Calculated properties

crystal	symmetry	case	method	remark	result
CsRb₃Pb₄Br₁₂	Im-3m	-	mTASK	-	hole effective mass (harmonic mean over directions) 0.208 m_0
BeCdSn2As4	I-4	-	DFT-r2SCAN	-	hole effective mass (harmonic mean over directions) 0.097 m_0
Cs₅CuBi₂	R-3m	-	DFT-r2SCAN	-	hole effective mass (harmonic mean over directions) 0.909 m_0
Mg₄Zn₃CdTe₈	C2	-	r²SCAN+D3(BJ)	-	hole effective mass (harmonic mean over directions) 0.344 m_0
In3GaSc2P6	C222	-	DFT-r2SCAN	-	hole effective mass (harmonic mean over directions) 0.611 m_0; median energy of optical transitions 3.991 eV
Na₄Ta₃NbSe₆Te₂	Cm	-	DFT-PBEsol	doubtful	hole effective mass (harmonic mean over directions) 0.532 m_0
CaBi₂O₄	Fdd2	-	BEEF-vdW	-	hole effective mass (harmonic mean over directions) 0.693 m_0
MgTa2Se2S2	Pnnm	-	MS2	-	hole effective mass (harmonic mean over directions) 0.604 m_0
Sn₄PtS₃Se₇	Cm	-	rev-vdW-DF2	doubtful: differences from other cells or methods may come from unequal k-meshes, smearings or other settings	hole effective mass (harmonic mean over directions) 0.583 m_0
CoRh₃Te₄Br₄	R3m	-	HLE17	-	hole effective mass (harmonic mean over directions) 1.680 m_0
LiTlCl₄	C2/m	ultrathin sheet, 1 monolayer	DFT (LDA)	doubtful	hole effective mass (harmonic mean over directions) 3.496 m_0
Ga₄AlN₃P₂	C2	-	DFT-r2SCAN	-	hole effective mass (harmonic mean over directions) 0.389 m_0
BSi₂P	I-42d	-	PBEsol+D3	doubtful: the gap is so narrow that the bands may be inverted	hole effective mass (harmonic mean over directions) 0.293 m_0
Ta₃TeI₇	P6₃mc	-	MGGAC	-	hole effective mass (harmonic mean over directions) 4.451 m_0
Lu4Te3O4	C2/m	-	DFT-r2SCAN	doubtful	hole effective mass (harmonic mean over directions) 0.051 m_0
InGaS₂	C2/c	-	DFT-r2SCAN	-	hole effective mass (harmonic mean over directions) 0.634 m_0
CaLaAgTe₃	P2₁/m	-	WC	-	hole effective mass (harmonic mean over directions) 0.398 m_0
Lu₂S₂Te	Immm	-	DFT-PBEsol	-	hole effective mass (harmonic mean over directions) 0.292 m_0; arithmetic mean of the Voigt and Reuss shear moduli 28.15 GPa; E_VRH 71.34 GPa; Poisson's ratio from the Hill-averaged bulk and shear moduli 0.267; polycrystalline longitudinal sound velocity 3.659 km s⁻¹
Pb8SeSTe6	P-1	-	mBJ	doubtful: the result may have an error that comes from the set-up or the analysis	hole effective mass (harmonic mean over directions) 0.153 m_0
Zr2Pt2AlBi	I-42d	-	DFT-r2SCAN	-	hole effective mass (harmonic mean over directions) 0.651 m_0
BeZnS₂	Pmn2₁	-	sX-LDA	doubtful	hole effective mass (harmonic mean over directions) 0.735 m_0
HgSbTeI	Cm	-	TASK	-	hole effective mass (harmonic mean over directions) 0.383 m_0
Sn₂O₃ (ditin trioxide)	C2/m	-	r²SCAN+D3(BJ)	doubtful	hole effective mass (harmonic mean over directions) 1.042 m_0
Sn2SiSe4	Cm	-	AM05	-	hole effective mass (harmonic mean over directions) 0.245 m_0
CsLiI₂	P4/nmm	-	DFT-r2SCAN	-	hole effective mass (harmonic mean over directions) 0.684 m_0
Ba₂Ca₂SbBiS	I4mm	-	TASK	doubtful	hole effective mass (harmonic mean over directions) 0.361 m_0
RbNaZnS2	C2/c	-	SOGGA	-	hole effective mass (harmonic mean over directions) 0.776 m_0
Ca₈BiSbTe₄Br₂	C222	-	r²SCAN+D4	-	hole effective mass (harmonic mean over directions) 0.348 m_0; median energy of optical transitions 4.686 eV
Na₅LiO₆	R32	-	DFT-HSE06	-	hole effective mass (harmonic mean over directions) 2.873 m_0
GaAlSeS	P3m1	ultrathin sheet, 1 monolayer	PBEsol+D3	-	hole effective mass (harmonic mean over directions) 0.257 m_0
SrCdAsI	R-3m	ultrathin sheet, 1 monolayer	r²SCAN+D4	-	hole effective mass (harmonic mean over directions) 0.249 m_0
Sb₂S₂Te	R3m	-	PBEsol+D3(BJ)	-	hole effective mass (harmonic mean over directions) 0.284 m_0